clean Ru(0001), reaction Mn(EtCp)2 → Mn(EtCp)* + EtCp* (Mn(EtCp)2 = bis(ethylcyclopentadienyl)manganese), 1.01 nm² surface unit cell
functional: optB88-vdW//r²SCAN+rVV10
remark: r2SCAN+rVV10 missed its lab check on barriers; from a constrained structure, not a true saddle; the gas's spin state is unsure
ΔE‡ relative to the separated reactants: -3.51 eV

bare Mo(110), reaction MoF6 → MoF4* + F* + F* at a full inhibitor layer of aniline (bound by aniline → C6H6N* + ½ H2; 2.6 per nm²), 1.54 nm² cell, gas at 10 Pa
functional: transition-state theory on optB88-vdW//r²SCAN+rVV10
remark: not checked against measurements; each molecule is taken to wait as the bound ion; the inhibitors move aside, over an unknown barrier; with estimated vibrations
log10 of the backward rate constant (s⁻¹) at 400 °C: 2.8

a-HfO$_2$ with an OH site density of 6.7 sites/nm², reaction [C3H4F3S]* + Hf(NMe2)4 → NMe2* + [C3H4F3S]Hf(NMe2)3 (Hf(NMe2)4 = tetrakis(dimethylamido)hafnium) at a full inhibitor layer of CF3C2H4SH (bound by CF3C2H4SH + OH* → C3H4SF3* + H2O; 3.3 per nm²), 1.19 nm² surface unit cell, gas-phase pressure of 10 Pa
functional: transition-state theory on optB88-vdW//r²SCAN+rVV10
remark: not checked against measurements; from a constrained structure, not a true saddle; one patch of a glass that a learned potential made; with estimated vibrations
log10 of the forward rate constant from the adsorbed state (s⁻¹) at 250 °C: -10.1

clean Cu(111), reaction [C4H11O3Si]H* + HfCp(NMe2)3 → [C4H11O3Si]Hf(C5H5)(NMe2)2* + HNMe2 (HfCp(NMe2)3 = (cyclopentadienyl)tris(dimethylamido)hafnium) at a full inhibitor layer of butyltrihydroxysilane (bound by Si(nBu)(OH)3 → SiC4H11O3* + ½ H2; 5.4 per nm²), less one molecule per cell,, 1.48 nm² surface unit cell, gas-phase pressure of 10 Pa
functional: transition-state theory on optB88-vdW//r²SCAN+rVV10
remark: not checked against measurements; from a constrained structure, not a true saddle; the final products' energy is unknown; the reference layer relaxed to a lower form; with estimated vibrations
common logarithm of the net per-site reaction rate in s⁻¹ at 150 °C, competition from other reactions ignored: -23.9
common logarithm of the net per-site reaction rate in s⁻¹ at 250 °C, competition from other reactions ignored: -19.9
common logarithm of the net per-site reaction rate in s⁻¹ at 350 °C, competition from other reactions ignored: -17.1

clean Pt(111), HfCl4 adsorbed on a full inhibitor layer of pyridine (bound by pyridine → C5H4N* + ½ H2; 4.2 per nm²), less one molecule per cell,, 1.67 nm² surface unit cell
functional: rev-vdW-DF2//r²SCAN+rVV10
remark: not checked against measurements; it binds more strongly between the inhibitors
adsorption energy for molecular (undissociated) adsorption, negative if favourable: -0.69 eV

a-SiO$_2$ with an OH site density of 4.1 sites/nm², reaction Ru(tmm)(CO)3 → Ru(tmm)(CO)2* + CO (Ru(tmm)(CO)3 = tricarbonyl(trimethylenemethane)ruthenium) at a full inhibitor layer of phenylphosphonic acid (bound by PhPO3H2 + OH* → PC6H6O3* + H2O; 3.4 per nm²), less one molecule per cell,, 1.45 nm² surface unit cell
functional: ωB97M-V//r²SCAN+rVV10
remark: not checked against measurements; a higher saddle may lie on the way; from a constrained structure, not a true saddle; one patch of a glass that a learned potential made; the constraint may raise the top; the slab has a lower form
ΔE‡ relative to the separated reactants: 2.00 eV
activation barrier relative to the adsorbed state: 2.88 eV
inhibitor-induced shift in transition-state energy (inhibited minus uninhibited surface, each at its best site): 1.16 eV

amorphous Al2O3 with 7.2 OH per nm², reaction O-H* + Ru(C6H6)(chd) → O-Ru(C6H6)(chd·H)* (Ru(C6H6)(chd) = (benzene)(1,3-cyclohexadiene)ruthenium), 1.11 nm² cell, gas at 10 Pa
functional: transition-state theory on rev-vdW-DF2//r²SCAN+rVV10
remark: this method missed its lab check on sticking probabilities; a lower path may exist; one patch of a glass that a learned potential made; other bonds change too; the slab has a lower form
log10 of the backward rate constant (s⁻¹) at 250 °C: 3.3

clean TiN(100), tricarbonyl(1,3-cyclohexadiene)ruthenium adsorbed on a full inhibitor layer of ethanol (bound by EtOH → C2H5O* + ½ H2; 6.7 per nm²), 1.78 nm² surface unit cell
functional: optB88-vdW//r²SCAN+rVV10
remark: not checked against measurements; its electronic state is in doubt
adsorption energy for molecular (undissociated) adsorption, negative if favourable: -0.61 eV

H/Co(0001) (θ = 1 ML, fcc hollows), reaction MoCl5 → MoCl4* + Cl*, 0.84 nm² surface unit cell
functional: optB88-vdW//r²SCAN+rVV10
remark: r2SCAN+rVV10 missed its lab check on barriers; the saddle may be that of another motion
ΔE‡ relative to the separated reactants: 0.03 eV

bare W(110), reaction MoCp2H2 → MoH(C5H5)2* + H* (MoCp2H2 = bis(cyclopentadienyl)dihydridomolybdenum) at a full inhibitor layer of aniline (bound by aniline → C6H6N* + ½ H2; 2.7 per nm²), less one molecule per cell,, 1.48 nm² cell
functional: optB88-vdW//r²SCAN+rVV10
remark: not checked against measurements; other bonds change too
ΔE$_r$ for forming the adsorbed products from the non-interacting reactants: -1.43 eV